Q: What does r2SCAN with HSE06 band edges give for the Ru interstitial (Ru_i) in ordered In0.25Al0.75As [No. 215] (ordered alloy) (remark: a lower state may be missing; a charge may not be stable)?
A: The minimum stable charge state is -2 e.

Q: What does r2SCAN ΔSCF on r2SCAN+rVV10 geometries give for a surface O atom (bonded to H and Hf, and to Mo of the adsorbate; accepting an H bond from O; 0.1 Å above the adsorbate-free surface's top heavy atom) beside intact adsorbed Mo(NtBu)2(NMe2)2 on hydroxyl-covered monoclinic HfO2(-111) with OH densities of 2.3 nm⁻² (terminal) and 2.3 nm⁻² (bridging) (areal coverage of 0.57 per square nanometer) (remark: its lab check passed, but had no case like this)?
A: The EB(O 1s) (adsorbate-free surface E_vac = 0, calibrated to one experimental line) is 536.36 eV, the O 1s CLS relative to the substrate component is 1.15 eV, the O 1s core-level shift excluding final-state screening, relative to the same line of the substrate is 0.31 eV and the final-state contribution to the O 1s core-level shift relative to the substrate peak is 0.84 eV.

Task: estimate the r²SCAN result for a struck Se lattice atom in tungsten diselenide (2H, struck atom bonded to 3 W, 168-atom supercell, T = 0 K, r2SCAN+rVV10 lattice, kick direction near 3° off [11-20], 47° from pointing at a bonded neighbour, straight-line path 0.2 Å from the Se atom 3.3 Å in front, one run after a 29.7 eV kick) (remark: not checked against measurements).
Answer: stored defect energy after relaxation 6.82 eV

Task: estimate the DD-RSH-CAM result for Sr on In's site in zinc-blende InSb [F-43m].
Answer: nearest-neighbor Sr-Sb distance (charge state 0) 3.09 Å, Sr off-site displacement, q = 0 1.33 Å, nearest-neighbor Sr-Sb distance (charge state -1) 3.08 Å and Sr off-site displacement, q = -1 2.25 Å

Task: estimate the harmonic transition-state theory on rev-vdW-DF2 result for the reaction Ir(C2H4)2(acac)* → Ir(C2H4)2* + acac* on Ir(111) precovered with 5.6 NH per nm² (1.61 nm² cell, acac: acetylacetonate) (remark: this method missed its lab check on clean surfaces' barriers; the layer has a lower arrangement that the search missed; the search may have missed a lower arrangement of the layer; may be too fast, as any rise to the separated fragments isn't counted).
Answer: log₁₀ of the forward rate constant kf (s⁻¹) at 200 °C 8.9, log₁₀ of the forward rate constant kf (s⁻¹) at 300 °C 9.7, log₁₀ of the forward rate constant kf (s⁻¹) at 400 °C 10.3 and log10(reaction probability per collision from the gas) at 300 °C, site blocking by the layer ignored -0.1

Q: What does r2SCAN+rVV10//rev-vdW-DF2 give for CH3CH2OH(ads) → CH3CHOH(ads) + H(ads) on Mo(110) at an O precoverage of 10.7 nm⁻² (A = 1.12 nm²) (remark: the same calculation in rev-vdW-DF2 missed its lab check on clean surfaces' barriers; the layer rearranges into a lower form than its reference; the layer has a lower arrangement that the search missed)?
A: The transition-state energy relative to the separately adsorbed products is 1.20 eV.

Q: What does r²SCAN give for barium-doped Hf0.5Zr0.5O2 in the polar Pca2_1 phase, Ba on 3.12% of cation sites with compensating V_O on 1.56% of O sites ((001)-oriented film at +1% epitaxial strain, biaxial, one Zr16Hf15BaO63 special quasirandom structure, uniform switching through the Pbcm phase, oxygen ions passing through the cation planes) (remark: not checked against measurements)?
A: The transition-state energy for polarization switching, relative to the initial polar state is 161.8 meV per formula unit, the reaction energy of polarization switching, E_final − E_initial, without dopant rearrangement is 0.9 meV per formula unit and the spontaneous polarisation along c, taken as half the switched charge is 67.3 μC cm⁻².

Q: What does HSE06 give for interstitial-type O defect near the boundary of non-crystalline Al2O3 on non-crystalline InGaZn4O7 (depth of 5.1 Å in amorphous Al2O3 from interface 1, 3 Al neighbor(s) in charge state 0, 3 Al neighbor(s) in charge state -2) (remark: one site in one model; the defect moves or rebonds away from this site; not converged with the cell's size; this method missed its lab check)?
A: The effective correlation energy U (negative for negative-U behavior), charge state -1 is 0.06 eV.

Q: What does HSE06 give for Br on As's site in Al2SbAs [P-4m2] (an ordered alloy) (remark: a further charge may be stable)?
A: The maximum stable charge state, q_max is 2 e and the minimum stable charge state is 0.00 e.

Q: What does HSE06 on r2SCAN geometries give for the recoil ejection of MgF4 from the surface of initially bare MgO(100), then modified (O replaced by 2 F: 8.5 per nm²) (kick along the outward normal to the group MgF4 as a whole with ligands that it shared with its neighbours, which has 1 Mg-O and 6 F-Mg bonds to the surface and whose Mg is outermost, 1.41 nm² cell at 0 K) (remark: not checked against measurements; may be of another electronic state than r2SCAN's)?
A: The unrelaxed removal energy of neutral MgF4 (all atoms fixed) is 18.61 eV.

Q: What does r²SCAN give for Pt_i diffusion in zinc(II) oxide (path: the lowest for long-range travel within one plane, charge 0) (remark: a rival form or path lies close; not checked against measurements)?
A: The lowest principal component of the activation elastic dipole tensor, transition state minus the orientation average of the ground state (positive if the crystal expands) is -3.1 eV, the intermediate principal value of the saddle-point elastic dipole tensor relative to the orientation-averaged ground state (positive = expansive) is -0.2 eV and the max. principal value of the migration dipole tensor, transition state minus orientational average of the ground state (> 0 for expansion) is 3.1 eV.

Task: estimate the DD-r2SCAN result for the N-Zn pair (N_Si–Zn_Si) in silicon (net magnetization 1 μB (q = 0), 0 μB (q = -1)).
Answer: mass-weighted displacement ΔQ between charge states 0 and -1 2.80 amu^½ Å and maximum ionic displacement between the 0 and -1 charge states 0.31 Å

Task: estimate the optB86b-vdW on r2SCAN geometries result for Mn in solid solution in trimolybdenum silicide [No. 223] (chemical potentials bounded by the elemental phases or spontaneous vacancy formation, competing compounds not considered) (remark: not checked against measurements).
Answer: Mo-rich equilibrium activation enthalpy of interstitial diffusion, with its most stable site as the zero of energy 5.42 eV and Si-rich equilibrium activation enthalpy of interstitial diffusion, with its most stable site as the zero of energy 5.62 eV

Q: What does DD-r2SCAN give for the Ti-vacancy pair (Ti_Ga–Vac_O) in monoclinic gallia (mean bond lengths 2.00 Å to the 6 O neighbours of the Ga site and 1.87 Å to the 3 Ga neighbours of the O site, net magnetization 0 μB at charge +1 and 1 μB at charge 0) (remark: the pair isn't bound at some charges; such values missed their lab check)?
A: The reorganization energy in charge state +1, from the optimized geometry of charge state 0 is 1.13 eV, the mean number of phonons emitted (Huang–Rhys factor) on relaxing in charge state +1 from the charge 0 geometry is 24, the effective harmonic phonon energy of the q = +1 potential energy curve in the +1/0 configuration coordinate diagram is 41 meV, the reorganization energy in charge state 0, from the optimized geometry of charge state +1 is 1.24 eV, the mean number of phonons emitted (Huang–Rhys factor) on relaxing in charge state 0 from the charge +1 geometry is 27 and the effective harmonic phonon energy of the q = 0 potential energy curve in the +1/0 configuration coordinate diagram is 41 meV.

Q: What does r2SCAN molecular dynamics give for the recoil ejection of Al from the surface of pristine Al(111) after an uptake of 14.5 O atoms nm⁻² (outward normal kick of 10.19 eV, Al site with 9 Al-Al and 3 Al-O bonds to the surface, 0.72 Å down from the uppermost atom, 0.83 nm² surface cell at 0 K, one trajectory)?
A: The rise in potential energy 6.4 fs into the simulation is 0.70 eV, the rise in potential energy 13.06 fs into the simulation is 0.76 eV, the rise in potential energy 18.69 fs into the simulation is 1.18 eV, the rise in potential energy 25.83 fs into the simulation is 2.91 eV, the rise in potential energy 32.57 fs into the simulation is 4.05 eV and the rise in potential energy 42.06 fs into the simulation is 4.15 eV.

Task: estimate the PBEsol result for an interstitial helium atom at a ⟨100⟩-type edge dislocation in tantalum metal [No. 229] (Burgers vector b = ⟨100⟩, ξ = ⟨011⟩, glide on (011), linear defect density of 1 per 9.3 Å).
Answer: nearest-neighbor distance of He at the dislocation core 1.95 Å, Löwdin atomic charge of He at the dislocation core 0.17 e, distance from the dislocation core center to the most stable site 1.7 Å and excess Voronoi volume of the lowest-energy site, evaluated in the undecorated dislocation core 12.6 %

Q: What does rev-vdW-DF2 give for adsorbed MoF5 + adsorbed H → adsorbed MoF4 + adsorbed HF on Si-terminated Mo5Si3(110) (remark: this method missed its lab check; a much lower path may exist)?
A: The barrier height from the separately adsorbed reactants is 2.31 eV.

Task: estimate the r²SCAN result for H on N's site at the threading edge (a-type) dislocation in AlN [P63mc] (Burgers vector 1/3⟨11-20⟩, line along [0001], glide plane (1-100), core structure: 4 ring, one defect per 10.0 Å of line).
Answer: distance between hydrogen and its closest atom in the bulk, charge +2 2.02 Å and Löwdin charge of H in the bulk, charge state +2 -0.23 e

Task: estimate the r²SCAN result for an Y-for-Ge substitution (Y_Ge) in alpha-quartz germanium oxide [No. 152] (net magnetization 1 μB (q = 0), 0 μB (q = -1)) (remark: the same atoms are lower as another defect; one vibration describes it poorly; such barriers missed their lab check, and real ones can be far lower).
Answer: electron capture barrier Eb (classical, CCD, initial charge state q = 0) 0.96 eV

Task: estimate the RPBE//rev-vdW-DF2 result for SiH3CH3(a) → SiH2CH3(a) + H(a) on Si-terminated t-MoSi2(112) predosed to a coverage of 16.9 F atoms/nm² (A = 1.24 nm²) (remark: the surface itself rearranges; the layer rearranges into a higher form than its reference, and a lower one may exist; an adsorbed state may be short-lived; the layer has a lower arrangement that the search missed; may include a further rebuilding of the surface; only an estimate, as no saddle converged).
Answer: transition-state energy relative to the separately adsorbed products 0.85 eV

Q: What does HSE06 give for a V_O–2H complex near the Si4O5N2/Si(001) interface (at a depth of 0.6 Å in amorphous Si4O5N2 from interface 1) (remark: one site in one model; this method missed its lab check)?
A: The isotropic hyperfine coupling constant A_iso of the 29Si nucleus with the most spin density, charge state +1 is -1063.5 MHz.

Q: What does PBE0-D3(BJ) on r2SCAN+rVV10 geometries give for one HF molecule in vitreous SiO2 (at one cell's bottleneck, in a ring of 9 Si and 9 O atoms, centred 2.34 Å from the nearest atom of the undisturbed glass, closest contact H to O 1.68 Å) (remark: not checked against measurements; a learned potential made the glass)?
A: The percolation barrier for permeation through the glass, measured from the free gas is 0.12 eV and the migration barrier from the lowest-energy site to the highest saddle point on the most favorable path through the glass is 0.51 eV.

Q: What does rev-vdW-DF2 give for out-diffusion of oxygen at the stepped (10-15) surface of ruthenium (15 O adatoms per cell (14.8 nm⁻²), the most weakly bound one resurfacing from its preferred site at most 2.15 Å deep to its preferred surface site while the rest remain adsorbed) (remark: not checked against measurements; the highest saddle may be that of a move along the surface)?
A: The overall energy barrier without zero-point correction is 0.70 eV, the ZPE correction to the activation energy is -0.03 eV and the preexponential factor A at 300 °C is 7.8e+12 s⁻¹.

Task: estimate the rev-vdW-DF2 result for C on an inner site of N in free-standing monolayer WSi2N4.
Answer: most stable charge state for EF at midgap -1 e